Simulation summary

Crystal  Symmetry  Method  avg. distance from Ir to its 11 NNs [Å]
Zr2IrPtGaAl  #38  DFT-r2SCAN  2.865